{"formula": "ordered MoS₀.₅SeTe₀.₅", "sg": "P3m1", "case": "+1.5% biaxial strain in the (0001) plane", "xc": "PBE+D3(BJ)", "cell volume per atom [A^3/atom]": 20.6}
{"formula": "Cu5NiSn2", "sg": "Amm2", "case": "at 7.5 GPa", "xc": "PET-OMat-S (machine-learned potential)", "cell volume per atom [A^3/atom]": 13.4}